Simulation summary

rhombohedral LiNaS3ScSeY (#160), gap: HSE06, wavelength: 214, period: 100, width: 30, height: 150
functional: Meep, on r²SCAN with the gap of HSE06
wire grid polariser extinction ratio (ER) at 214 nm: 40.6 dB
TM transmittance of the wire grid at 214 nm: 34 %